Calculated properties

[Boltzmann equation in r2SCAN+rVV10, with Cd's mass set to 200.6] CsLiCdTe₂ in No. 119, temperature: 300, mass of: Cd, mass: 200.6: wave-like tunneling fraction of the lattice thermal conductivity at room temperature from the Boltzmann transport equation in r2SCAN with the mass of one element altered = 3.00 %, 4-phonon to total scattering rate ratio τ_4ph⁻¹/τ_tot⁻¹ for heat-carrying modes with one element's mass rescaled (phonon BTE, r2SCAN, 300 K) = 17.0 %, phonon mean free path at 50% cumulative lattice thermal conductivity at room temperature (BTE, r2SCAN, one element's mass changed) = 23.1 nm, lattice thermal conductivity along the a axis at room temperature from the Boltzmann transport equation in r2SCAN with the atomic mass of one element changed = 1.38 W/m·K, r2SCAN lattice thermal conductivity κ_lat in the b direction at room temperature from the Boltzmann transport equation with one element's mass altered = 1.38 W/m·K, c-axis lattice thermal conductivity at room temperature from the Boltzmann transport equation in r2SCAN with the atomic mass of one element altered = 0.77 W/m·K
[Boltzmann equation in r2SCAN, with I's mass set to 197] K₃OI in No. 221, temperature: 300, mass of: I, mass: 197.0: wave-like tunneling fraction of the lattice thermal conductivity at room temperature from the Boltzmann transport equation in r2SCAN with the mass of one element altered = 16.99 %, 4-phonon to total scattering rate ratio τ_4ph⁻¹/τ_tot⁻¹ for heat-carrying modes with one element's mass rescaled (phonon BTE, r2SCAN, 300 K) = 21.8 %, phonon mean free path at 50% cumulative lattice thermal conductivity at room temperature (BTE, r2SCAN, one element's mass changed) = 1.9 nm, lattice thermal conductivity along the a axis at room temperature from the Boltzmann transport equation in r2SCAN with the atomic mass of one element changed = 0.73 W/m·K, r2SCAN lattice thermal conductivity κ_lat in the b direction at room temperature from the Boltzmann transport equation with one element's mass altered = 0.73 W/m·K, c-axis lattice thermal conductivity at room temperature from the Boltzmann transport equation in r2SCAN with the atomic mass of one element altered = 0.73 W/m·K
[Boltzmann equation in r2SCAN, with In's mass set to 69.7] ScInO₃ in No. 185, temperature: 300, mass of: In, mass: 69.7: wave-like tunneling fraction of the lattice thermal conductivity at room temperature from the Boltzmann transport equation in r2SCAN with the mass of one element altered = 30.31 %, 4-phonon to total scattering rate ratio τ_4ph⁻¹/τ_tot⁻¹ for heat-carrying modes with one element's mass rescaled (phonon BTE, r2SCAN, 300 K) = 11.3 %, phonon mean free path at 50% cumulative lattice thermal conductivity at room temperature (BTE, r2SCAN, one element's mass changed) = 16.9 nm, lattice thermal conductivity along the a axis at room temperature from the Boltzmann transport equation in r2SCAN with the atomic mass of one element changed = 2.18 W/m·K, r2SCAN lattice thermal conductivity κ_lat in the b direction at room temperature from the Boltzmann transport equation with one element's mass altered = 2.18 W/m·K, c-axis lattice thermal conductivity at room temperature from the Boltzmann transport equation in r2SCAN with the atomic mass of one element altered = 3.71 W/m·K
[Boltzmann equation in r2SCAN+rVV10, with Hg's mass set to 65.4] defect chalcopyrite HgIn₂Te₄ in No. 82, temperature: 300, mass of: Hg, mass: 65.4: wave-like tunneling fraction of the lattice thermal conductivity at room temperature from the Boltzmann transport equation in r2SCAN with the mass of one element altered = 2.80 %, 4-phonon to total scattering rate ratio τ_4ph⁻¹/τ_tot⁻¹ for heat-carrying modes with one element's mass rescaled (phonon BTE, r2SCAN, 300 K) = 15.7 %, phonon mean free path at 50% cumulative lattice thermal conductivity at room temperature (BTE, r2SCAN, one element's mass changed) = 46.3 nm, lattice thermal conductivity along the a axis at room temperature from the Boltzmann transport equation in r2SCAN with the atomic mass of one element changed = 2.06 W/m·K, r2SCAN lattice thermal conductivity κ_lat in the b direction at room temperature from the Boltzmann transport equation with one element's mass altered = 2.06 W/m·K, c-axis lattice thermal conductivity at room temperature from the Boltzmann transport equation in r2SCAN with the atomic mass of one element altered = 2.12 W/m·K
[Boltzmann equation in r2SCAN+rVV10, with Zn's mass set to 112.4] ordered ZnTe₀.₂₅S₀.₇₅ in No. 160, temperature: 300, grain: 20, mass of: Zn, mass: 112.4: wave-like tunneling fraction of the lattice thermal conductivity at room temperature from the Boltzmann transport equation in r2SCAN with the mass of one element altered = 2.00 %, 4-phonon to total scattering rate ratio τ_4ph⁻¹/τ_tot⁻¹ for heat-carrying modes with one element's mass rescaled (phonon BTE, r2SCAN, 300 K) = 16.0 %, phonon mean free path at 50% cumulative lattice thermal conductivity at room temperature (BTE, r2SCAN, one element's mass changed) = 183.7 nm, lattice thermal conductivity along the a axis at room temperature from the Boltzmann transport equation in r2SCAN with the atomic mass of one element changed = 11.85 W/m·K, r2SCAN lattice thermal conductivity κ_lat in the b direction at room temperature from the Boltzmann transport equation with one element's mass altered = 11.85 W/m·K, c-axis lattice thermal conductivity at room temperature from the Boltzmann transport equation in r2SCAN with the atomic mass of one element altered = 9.54 W/m·K
[Boltzmann equation in r2SCAN, with Cd's mass set to 65.4] Cd₄Ta₂O₉ in No. 165, temperature: 300, mass of: Cd, mass: 65.4: wave-like tunneling fraction of the lattice thermal conductivity at room temperature from the Boltzmann transport equation in r2SCAN with the mass of one element altered = 13.82 %, 4-phonon to total scattering rate ratio τ_4ph⁻¹/τ_tot⁻¹ for heat-carrying modes with one element's mass rescaled (phonon BTE, r2SCAN, 300 K) = 8.6 %, phonon mean free path at 50% cumulative lattice thermal conductivity at room temperature (BTE, r2SCAN, one element's mass changed) = 34.1 nm, lattice thermal conductivity along the a axis at room temperature from the Boltzmann transport equation in r2SCAN with the atomic mass of one element changed = 3.83 W/m·K, r2SCAN lattice thermal conductivity κ_lat in the b direction at room temperature from the Boltzmann transport equation with one element's mass altered = 3.83 W/m·K, c-axis lattice thermal conductivity at room temperature from the Boltzmann transport equation in r2SCAN with the atomic mass of one element altered = 4.14 W/m·K
[Boltzmann equation in r2SCAN, with Li's mass set to 65.4] ilmenite-type LiAsO₃, temperature: 300, mass of: Li, mass: 65.4: wave-like tunneling fraction of the lattice thermal conductivity at room temperature from the Boltzmann transport equation in r2SCAN with the mass of one element altered = 3.54 %, 4-phonon to total scattering rate ratio τ_4ph⁻¹/τ_tot⁻¹ for heat-carrying modes with one element's mass rescaled (phonon BTE, r2SCAN, 300 K) = 13.3 %, phonon mean free path at 50% cumulative lattice thermal conductivity at room temperature (BTE, r2SCAN, one element's mass changed) = 23.2 nm, lattice thermal conductivity along the a axis at room temperature from the Boltzmann transport equation in r2SCAN with the atomic mass of one element changed = 10.39 W/m·K, r2SCAN lattice thermal conductivity κ_lat in the b direction at room temperature from the Boltzmann transport equation with one element's mass altered = 10.39 W/m·K, c-axis lattice thermal conductivity at room temperature from the Boltzmann transport equation in r2SCAN with the atomic mass of one element altered = 3.06 W/m·K
[Boltzmann equation in r2SCAN, with Mg's mass set to 109.8] MgAl2O4 spinel in Fd-3m, temperature: 300, grain: 20, mass of: Mg, mass: 109.8: wave-like tunneling fraction of the lattice thermal conductivity at room temperature from the Boltzmann transport equation in r2SCAN with the mass of one element altered = 4.00 %, 4-phonon to total scattering rate ratio τ_4ph⁻¹/τ_tot⁻¹ for heat-carrying modes with one element's mass rescaled (phonon BTE, r2SCAN, 300 K) = 2.0 %, phonon mean free path at 50% cumulative lattice thermal conductivity at room temperature (BTE, r2SCAN, one element's mass changed) = 112.8 nm, lattice thermal conductivity along the a axis at room temperature from the Boltzmann transport equation in r2SCAN with the atomic mass of one element changed = 26.91 W/m·K, r2SCAN lattice thermal conductivity κ_lat in the b direction at room temperature from the Boltzmann transport equation with one element's mass altered = 26.91 W/m·K, c-axis lattice thermal conductivity at room temperature from the Boltzmann transport equation in r2SCAN with the atomic mass of one element altered = 26.91 W/m·K
[Boltzmann equation in r2SCAN+rVV10, with Li's mass set to 108] Li₂SnSe₃ in No. 9, temperature: 300, mass of: Li, mass: 108.0: wave-like tunneling fraction of the lattice thermal conductivity at room temperature from the Boltzmann transport equation in r2SCAN with the mass of one element altered = 7.71 %, 4-phonon to total scattering rate ratio τ_4ph⁻¹/τ_tot⁻¹ for heat-carrying modes with one element's mass rescaled (phonon BTE, r2SCAN, 300 K) = 17.2 %, phonon mean free path at 50% cumulative lattice thermal conductivity at room temperature (BTE, r2SCAN, one element's mass changed) = 52.2 nm, lattice thermal conductivity along the a axis at room temperature from the Boltzmann transport equation in r2SCAN with the atomic mass of one element changed = 1.30 W/m·K, r2SCAN lattice thermal conductivity κ_lat in the b direction at room temperature from the Boltzmann transport equation with one element's mass altered = 1.28 W/m·K, c-axis lattice thermal conductivity at room temperature from the Boltzmann transport equation in r2SCAN with the atomic mass of one element altered = 1.67 W/m·K
[Boltzmann equation in r2SCAN, with Dy's mass set to 45] DyAgO₂ in No. 166, temperature: 300, mass of: Dy, mass: 45.0: wave-like tunneling fraction of the lattice thermal conductivity at room temperature from the Boltzmann transport equation in r2SCAN with the mass of one element altered = 1.11 %, 4-phonon to total scattering rate ratio τ_4ph⁻¹/τ_tot⁻¹ for heat-carrying modes with one element's mass rescaled (phonon BTE, r2SCAN, 300 K) = 21.4 %, phonon mean free path at 50% cumulative lattice thermal conductivity at room temperature (BTE, r2SCAN, one element's mass changed) = 25.1 nm, lattice thermal conductivity along the a axis at room temperature from the Boltzmann transport equation in r2SCAN with the atomic mass of one element changed = 15.45 W/m·K, r2SCAN lattice thermal conductivity κ_lat in the b direction at room temperature from the Boltzmann transport equation with one element's mass altered = 15.45 W/m·K, c-axis lattice thermal conductivity at room temperature from the Boltzmann transport equation in r2SCAN with the atomic mass of one element altered = 18.72 W/m·K
[Boltzmann equation in r2SCAN, with Te's mass set to 79] NaSmTe₂ in No. 166, temperature: 300, mass of: Te, mass: 79.0: wave-like tunneling fraction of the lattice thermal conductivity at room temperature from the Boltzmann transport equation in r2SCAN with the mass of one element altered = 6.00 %, 4-phonon to total scattering rate ratio τ_4ph⁻¹/τ_tot⁻¹ for heat-carrying modes with one element's mass rescaled (phonon BTE, r2SCAN, 300 K) = 15.0 %, phonon mean free path at 50% cumulative lattice thermal conductivity at room temperature (BTE, r2SCAN, one element's mass changed) = 13.9 nm, lattice thermal conductivity along the a axis at room temperature from the Boltzmann transport equation in r2SCAN with the atomic mass of one element changed = 2.35 W/m·K, r2SCAN lattice thermal conductivity κ_lat in the b direction at room temperature from the Boltzmann transport equation with one element's mass altered = 2.35 W/m·K, c-axis lattice thermal conductivity at room temperature from the Boltzmann transport equation in r2SCAN with the atomic mass of one element altered = 0.95 W/m·K
[Boltzmann equation in r2SCAN+rVV10, with N's mass set to 70] MgIn2GeN4 in Pmn21, temperature: 300, mass of: N, mass: 70.0: wave-like tunneling fraction of the lattice thermal conductivity at room temperature from the Boltzmann transport equation in r2SCAN with the mass of one element altered = 0.43 %, 4-phonon to total scattering rate ratio τ_4ph⁻¹/τ_tot⁻¹ for heat-carrying modes with one element's mass rescaled (phonon BTE, r2SCAN, 300 K) = 4.1 %, phonon mean free path at 50% cumulative lattice thermal conductivity at room temperature (BTE, r2SCAN, one element's mass changed) = 194.0 nm, lattice thermal conductivity along the a axis at room temperature from the Boltzmann transport equation in r2SCAN with the atomic mass of one element changed = 30.72 W/m·K, r2SCAN lattice thermal conductivity κ_lat in the b direction at room temperature from the Boltzmann transport equation with one element's mass altered = 27.10 W/m·K, c-axis lattice thermal conductivity at room temperature from the Boltzmann transport equation in r2SCAN with the atomic mass of one element altered = 31.00 W/m·K
[Boltzmann equation in r2SCAN, with Li's mass set to 23] Li2ZnGeO4 in Pc, temperature: 300, mass of: Li, mass: 23.0: wave-like tunneling fraction of the lattice thermal conductivity at room temperature from the Boltzmann transport equation in r2SCAN with the mass of one element altered = 2.37 %, 4-phonon to total scattering rate ratio τ_4ph⁻¹/τ_tot⁻¹ for heat-carrying modes with one element's mass rescaled (phonon BTE, r2SCAN, 300 K) = 4.7 %, phonon mean free path at 50% cumulative lattice thermal conductivity at room temperature (BTE, r2SCAN, one element's mass changed) = 81.1 nm, lattice thermal conductivity along the a axis at room temperature from the Boltzmann transport equation in r2SCAN with the atomic mass of one element changed = 12.70 W/m·K, r2SCAN lattice thermal conductivity κ_lat in the b direction at room temperature from the Boltzmann transport equation with one element's mass altered = 11.00 W/m·K, c-axis lattice thermal conductivity at room temperature from the Boltzmann transport equation in r2SCAN with the atomic mass of one element altered = 11.07 W/m·K
[Boltzmann equation in r2SCAN, with Lu's mass set to 30.7] Lu₃GaO₆ in No. 148, temperature: 300, mass of: Lu, mass: 30.7: wave-like tunneling fraction of the lattice thermal conductivity at room temperature from the Boltzmann transport equation in r2SCAN with the mass of one element altered = 7.62 %, 4-phonon to total scattering rate ratio τ_4ph⁻¹/τ_tot⁻¹ for heat-carrying modes with one element's mass rescaled (phonon BTE, r2SCAN, 300 K) = 3.0 %, phonon mean free path at 50% cumulative lattice thermal conductivity at room temperature (BTE, r2SCAN, one element's mass changed) = 59.0 nm, lattice thermal conductivity along the a axis at room temperature from the Boltzmann transport equation in r2SCAN with the atomic mass of one element changed = 11.10 W/m·K, r2SCAN lattice thermal conductivity κ_lat in the b direction at room temperature from the Boltzmann transport equation with one element's mass altered = 11.10 W/m·K, c-axis lattice thermal conductivity at room temperature from the Boltzmann transport equation in r2SCAN with the atomic mass of one element altered = 10.44 W/m·K
[Boltzmann equation in r2SCAN, with Se's mass set to 32.1] Mg2ZnSeS2 in Cmc21, temperature: 300, mass of: Se, mass: 32.1: wave-like tunneling fraction of the lattice thermal conductivity at room temperature from the Boltzmann transport equation in r2SCAN with the mass of one element altered = 1.30 %, 4-phonon to total scattering rate ratio τ_4ph⁻¹/τ_tot⁻¹ for heat-carrying modes with one element's mass rescaled (phonon BTE, r2SCAN, 300 K) = 9.5 %, phonon mean free path at 50% cumulative lattice thermal conductivity at room temperature (BTE, r2SCAN, one element's mass changed) = 103.7 nm, lattice thermal conductivity along the a axis at room temperature from the Boltzmann transport equation in r2SCAN with the atomic mass of one element changed = 11.44 W/m·K, r2SCAN lattice thermal conductivity κ_lat in the b direction at room temperature from the Boltzmann transport equation with one element's mass altered = 12.13 W/m·K, c-axis lattice thermal conductivity at room temperature from the Boltzmann transport equation in r2SCAN with the atomic mass of one element altered = 13.93 W/m·K
[Boltzmann equation in r2SCAN, with Ga's mass set to 27] Cu₂Ga₂TeS₃ in No. 5, temperature: 300, mass of: Ga, mass: 27.0: wave-like tunneling fraction of the lattice thermal conductivity at room temperature from the Boltzmann transport equation in r2SCAN with the mass of one element altered = 1.92 %, 4-phonon to total scattering rate ratio τ_4ph⁻¹/τ_tot⁻¹ for heat-carrying modes with one element's mass rescaled (phonon BTE, r2SCAN, 300 K) = 11.9 %, phonon mean free path at 50% cumulative lattice thermal conductivity at room temperature (BTE, r2SCAN, one element's mass changed) = 208.4 nm, lattice thermal conductivity along the a axis at room temperature from the Boltzmann transport equation in r2SCAN with the atomic mass of one element changed = 7.34 W/m·K, r2SCAN lattice thermal conductivity κ_lat in the b direction at room temperature from the Boltzmann transport equation with one element's mass altered = 5.64 W/m·K, c-axis lattice thermal conductivity at room temperature from the Boltzmann transport equation in r2SCAN with the atomic mass of one element altered = 6.98 W/m·K